Computed values

PET-OMAD-S (machine-learned potential) predicts that a (11-20) slab of PtRh [R-3m, No. 166] (t_film = 8.2 Å) has a γ_surf of 2.42 J m-2.